DFT results

1. ZrO₂:Ga (Pca2₁, 6.25% cation-site substitution, 1.56% of O sites vacant for charge balance), ε = +1% (biaxial), (111) film, Zr₃₀Ga₂O₆₃ SQS supercell, uniform P reversal along the tetragonal-mediated path: r2SCAN+rVV10 (remark: not checked against measurements; the reversed state isn't stable) barrier to reach the tetragonal phase 12.1 meV per formula unit